{"compound": "tetragonal TaMoO4 (110)", "space_group": "I41md", "system": "film thickness 9.7 Å", "method": "PBEsol", "surface energy [J/m²]": 1.3}
{"compound": "tetragonal V2WSi2 (100)", "space_group": "P4/mbm", "system": "film thickness 9.7 Å", "method": "PBEsol", "surface energy [J/m²]": 2.6}
{"compound": "rhombohedral ZnReF6 (11-20)", "space_group": "R-3", "system": "film thickness 7.8 Å", "method": "SevenNet-l3i5 (machine-learned potential)", "surface energy [J/m²]": 0.6}
{"compound": "tetragonal Zr4CoAg (101)", "space_group": "P4/mcc", "system": "film thickness 4.1 Å", "method": "GAM", "remark": "doubtful: it includes the strain energy of another functional's geometry", "surface energy [J/m²]": 1.9}
{"compound": "tetragonal Ti2Rh (001)", "space_group": "I4/mmm", "system": "film thickness 9.7 Å", "method": "PET-OMat-S (machine-learned potential)", "surface energy [J/m²]": 2.3}
{"compound": "tetragonal YScN2 (110)", "space_group": "I41/amd", "system": "film thickness 16.6 Å", "method": "PET-OMAD-S+D3(BJ) (machine-learned potential)", "surface energy [J/m²]": 2.9}
{"compound": "tetragonal Ba3Mg2 (110)", "space_group": "P4/mmm", "system": "film thickness 9.1 Å", "method": "r2SCAN+SOC", "surface energy [J/m²]": 0.4}
{"compound": "Ni4Al", "space_group": "I4/m", "system": "(001) surface, 3.5 Å film", "method": "HISS", "remark": "doubtful: it includes the strain energy of another functional's geometry", "surface energy [J/m²]": 2.4}